Computed values

[r2SCAN] BaSr2Zr2O7 [I4/mmm]: formation enthalpy = -3.5 eV per atom